Simulation summary

- Ba2Sr3CaS6 (C2/m): DFT-HSE06 computed energy gap 3.29 eV
- Ba2Ag4Zn3Al (P-4m2, tetragonal): DFT-r2SCAN hyperbolic window width 0.00 eV, mean imaginary part of the interband dielectric function from 800 to 2500 nm 44
- Fe2BP3O12 (P63/m, hexagonal): r2SCAN+U mh (∥ ab) 24 mₑ, hole effective mass along the c axis 7.0 mₑ
- Ba2SrYS4 (P2/m, monoclinic): r2SCAN+rVV10 Ba 5d PDOS at EF (states/eV/Ba atom) 0.45, Sr 4d PDOS at EF (states/eV/Sr atom) 0.20, Y 4d PDOS at EF (states/eV/Y atom) 0.56, S 3p PDOS at EF (states/eV/S atom) 0.031